| Formula | Symmetry | Case | Theory | Nearest-neighbor Gd–C distance (3 C atoms) [Å] | Gd–C bond-stretching stiffness for each of the 3 C atoms closest to Gd [eV/Å²] | Gd–C distance (4th nearest C atom) [Å] | Spring constant along the line from gadolinium to the 4th closest carbon atom [eV/Å²] |
|---|---|---|---|---|---|---|---|
| 4H-SiC | P63mc | Gd on Si's site, 4H polytype, quasi-cubic (k) Si site, charge -1 | r2SCAN | 2.23 | 12.5 | 2.26 | 11.2 |